Computed values

A neutral lanthanum self-interstitial (Laᵢ) in LaYGa₂Al₂ [P3̄m1] (24-atom simulation cell) was studied in PBEsol, where its density of states within about 0.4 eV of the Fermi level equals 0.439 states/eV per atom.